Calculated properties

Calculations on Cu2InAlSe2S2 (C2) (at 300 K) with r2SCAN meta-GGA yield a third- to second-order force ratio F_3/F_2 in percent at classical thermal displacements of 22, a percentage contribution of four-phonon processes to the scattering of heat-carrying phonons of 14 and a tunnelling contribution as a percentage of thermal conductivity of 2. Calculations on hexagonal samarium(III) oxide (P-3m1) (T/K = 600) with r2SCAN meta-GGA yield a third- to second-order force ratio F_3/F_2 in percent at classical thermal displacements of 22, a percentage contribution of four-phonon processes to the scattering of heat-carrying phonons of 22 and a tunnelling contribution as a percentage of thermal conductivity of 15. With r2SCAN meta-GGA, we obtain for ZnBeO2 (I-42d) (T/K = 600) a third- to second-order force ratio F_3/F_2 in percent at classical thermal displacements of 22, a percentage contribution of four-phonon processes to the scattering of heat-carrying phonons of 9 and a tunnelling contribution as a percentage of thermal conductivity of 5. With r2SCAN meta-GGA, we obtain for SrZr3O4F6 (Fm-3m) (at 600 K) a third- to second-order force ratio F_3/F_2 in percent at classical thermal displacements of 18, a percentage contribution of four-phonon processes to the scattering of heat-carrying phonons of 14 and a tunnelling contribution as a percentage of thermal conductivity of 36.